Formula  System  Functional  Remark  Result
CH₃N(C)CHCHN(CH₂)CH₂* → CH₂N(CH₂)CHCH* + CH₃NC* over Ni-terminated δ-Ni₂Si (100) (b < a < c)  -  harmonic transition-state theory on rev-vdW-DF2  this method missed its lab check on barriers  log10 of the forward rate constant in s⁻¹ (200 °C) 0.2; log10 of the forward rate constant in s⁻¹ (300 °C) 2.5; log10 of the forward rate constant in s⁻¹ (400 °C) 4.2; log10 of the backward rate constant in s⁻¹ (300 °C, per site at unit coverages) -1.2
reaction H2O* + O* → 2 OH* on Al-terminated γ-TiAl(110)  -  harmonic transition-state theory on optB88-vdW//rev-vdW-DF2  the same calculation in rev-vdW-DF2 missed its lab check on barriers  log10 of the forward rate constant in s⁻¹ (200 °C, per site at unit coverages) 11.1; log10 of the forward rate constant in s⁻¹ (300 °C, per site at unit coverages) 11.2; log10 of the forward rate constant in s⁻¹ (400 °C, per site at unit coverages) 11.4; log10 of the backward rate constant in s⁻¹ (300 °C, per site at unit coverages) 13.1
step in which adsorbed (CH₃)₃CNH and adsorbed O react to give adsorbed (CH₃)₃CN and adsorbed OH on Mo(110)  -  harmonic transition-state theory on rev-vdW-DF2  this method missed its lab check on barriers  log10 of the forward rate constant in s⁻¹ (200 °C, per site at unit coverages) 4.5; log10 of the forward rate constant in s⁻¹ (300 °C, per site at unit coverages) 6.0; log10 of the forward rate constant in s⁻¹ (400 °C, per site at unit coverages) 7.1; log10 of the backward rate constant in s⁻¹ (300 °C, per site at unit coverages) 5.4
detachment of CH₂ from surface-bound Pt(CH₂), with both CH₂ and Pt staying adsorbed, on Pt(111)  -  harmonic transition-state theory on RPBE//rev-vdW-DF2  -  log10 of the forward rate constant in s⁻¹ (200 °C) 4.2; log10 of the forward rate constant in s⁻¹ (300 °C) 5.7; log10 of the forward rate constant in s⁻¹ (400 °C) 6.8; log10 of the backward rate constant in s⁻¹ (300 °C, per site at unit coverages) 8.8
elementary step SiICH₂CHCH₂* + * → CH₂CHCH₂* + SiI* on Si-terminated CoSi₂(111)  -  harmonic transition-state theory on r2SCAN+rVV10//rev-vdW-DF2  the same calculation in rev-vdW-DF2 missed its lab check on barriers  log10 of the forward rate constant in s⁻¹ (200 °C) -0.6; log10 of the forward rate constant in s⁻¹ (300 °C) 1.9; log10 of the forward rate constant in s⁻¹ (400 °C) 3.6; log10 of the backward rate constant in s⁻¹ (300 °C, per site at unit coverages) -0.2
loss of one H atom from adsorbed CH₃CHC to the Ru(101̄5) surface, leaving CH₂CHC* and H*  -  harmonic transition-state theory on optB88-vdW//rev-vdW-DF2  the same calculation in rev-vdW-DF2 missed its lab check on barriers  log10 of the forward rate constant in s⁻¹ (200 °C) 12.4; log10 of the forward rate constant in s⁻¹ (300 °C) 12.4; log10 of the forward rate constant in s⁻¹ (400 °C) 12.5; log10 of the backward rate constant in s⁻¹ (300 °C, per site at unit coverages) 7.2
reaction of adsorbed HfI₂ with adsorbed H to form adsorbed HfI and HI on the Si-terminated (210) surface of HfSi (lattice constants b < c < a)  -  harmonic transition-state theory on optB88-vdW//rev-vdW-DF2  the same calculation in rev-vdW-DF2 missed its lab check on barriers; the saddle is only one stage's, and another may be higher; DFT didn't follow the whole path  log10 of the forward rate constant in s⁻¹ (200 °C, per site at unit coverages) -15.9; log10 of the forward rate constant in s⁻¹ (300 °C, per site at unit coverages) -10.8; log10 of the forward rate constant in s⁻¹ (400 °C, per site at unit coverages) -7.3; log10 of the backward rate constant in s⁻¹ (300 °C, per site at unit coverages) 9.0
the reaction WOF* → WO* + F* on W(110)  -  harmonic transition-state theory on optB88-vdW//rev-vdW-DF2  the same calculation in rev-vdW-DF2 missed its lab check on barriers  log10 of the forward rate constant in s⁻¹ (200 °C) -0.6; log10 of the forward rate constant in s⁻¹ (300 °C) 1.7; log10 of the forward rate constant in s⁻¹ (400 °C) 3.4; log10 of the backward rate constant in s⁻¹ (300 °C, per site at unit coverages) 11.0
reaction Ta((CH3)3CN)(N(CH3)2)3* → Ta((CH3)3CN)(CH3NCH2)(N(CH3)2)2* + H* on Al-terminated Al3Ta(110) precovered with 15.1 H per nm²  slab area 1.86 × 10⁻¹⁴ cm² per cell  harmonic transition-state theory on optB88-vdW//rev-vdW-DF2  the same calculation in rev-vdW-DF2 missed its lab check on clean surfaces' barriers; may be too fast, as any rise to the separated fragments isn't counted  log10 of the forward rate constant in s⁻¹ (200 °C) -4.0; log10 of the forward rate constant in s⁻¹ (300 °C) -1.0; log10 of the forward rate constant in s⁻¹ (400 °C) 1.0; log10 of the reaction probability per collision from the gas (300 °C, if the layer doesn't block it) -10.2
elementary step CCCCC* + * → CCC* + C2* on Si-terminated Mo₃Si(110)  -  harmonic transition-state theory on rev-vdW-DF2  this method missed its lab check on barriers; the barrier may be far too high, as the path may not begin at the reactant's lowest pose  log10 of the forward rate constant in s⁻¹ (200 °C) -2.1; log10 of the forward rate constant in s⁻¹ (300 °C) 0.6; log10 of the forward rate constant in s⁻¹ (400 °C) 2.6; log10 of the backward rate constant in s⁻¹ (300 °C, per site at unit coverages) 5.2
the reaction Ta(CH3O)2N* → Ta(CH3O)2* + N* on N-terminated ε-TaN(10-11)  -  harmonic transition-state theory on r2SCAN+rVV10//rev-vdW-DF2  the same calculation in rev-vdW-DF2 missed its lab check on barriers  log10 of the forward rate constant in s⁻¹ (200 °C) -3.7; log10 of the forward rate constant in s⁻¹ (300 °C) -0.7; log10 of the forward rate constant in s⁻¹ (400 °C) 1.4; log10 of the backward rate constant in s⁻¹ (300 °C, per site at unit coverages) 8.9
the reaction acac* → CH3C(CH)O* + CH3CO* on Al/Rh-terminated RhAl(110)  acac: acetylacetonate  harmonic transition-state theory on rev-vdW-DF2  this method missed its lab check on barriers  log10 of the forward rate constant in s⁻¹ (200 °C) 6.8; log10 of the forward rate constant in s⁻¹ (300 °C) 8.0; log10 of the forward rate constant in s⁻¹ (400 °C) 8.8; log10 of the backward rate constant in s⁻¹ (300 °C, per site at unit coverages) 7.0
surface step AlCl₃* + ScBr₃* → AlBrCl₃* + ScBr₂* on the Al/Sc-terminated (111) face of Al₃Sc  -  harmonic transition-state theory on optB88-vdW//rev-vdW-DF2  the same calculation in rev-vdW-DF2 missed its lab check on barriers; only an estimate, as no saddle converged; further bonds break past the saddle  log10 of the forward rate constant in s⁻¹ (200 °C, per site at unit coverages) -1.2; log10 of the forward rate constant in s⁻¹ (300 °C, per site at unit coverages) 1.3; log10 of the forward rate constant in s⁻¹ (400 °C, per site at unit coverages) 3.1
CH₃OH(a) → CH₃(a) + OH(a) on the nickel (111) surface  -  harmonic transition-state theory on rev-vdW-DF2  this method missed its lab check on barriers  log10 of the forward rate constant in s⁻¹ (200 °C) -3.6; log10 of the forward rate constant in s⁻¹ (300 °C) -0.7; log10 of the forward rate constant in s⁻¹ (400 °C) 1.3; log10 of the backward rate constant in s⁻¹ (300 °C, per site at unit coverages) -6.8; log10 of the reaction probability per collision from the gas (300 °C) -12.0
reaction Ti(N(CH3)2)2(NH2)(Cp)* → Ti(N(CH3)2)(NH2)(Cp)* + N(CH3)2* on N/Ti-terminated TiN(100)  -  harmonic transition-state theory on optB88-vdW//rev-vdW-DF2  the same calculation in rev-vdW-DF2 missed its lab check on barriers; the barrier may be too low, as DFT didn't follow the whole path  log10 of the forward rate constant in s⁻¹ (200 °C) 8.2; log10 of the forward rate constant in s⁻¹ (300 °C) 9.0; log10 of the forward rate constant in s⁻¹ (400 °C) 9.6; log10 of the backward rate constant in s⁻¹ (300 °C, per site at unit coverages) 2.5
the reaction RhCl(PF3)* → RhCl* + PF3* on Rh(111) precovered with 6.0 N per nm²  1.01 nm² cell  harmonic transition-state theory on RPBE//rev-vdW-DF2  the layer has a lower arrangement that the search missed  log10 of the forward rate constant in s⁻¹ (200 °C) -2.8; log10 of the forward rate constant in s⁻¹ (300 °C) -0.1; log10 of the forward rate constant in s⁻¹ (400 °C) 1.7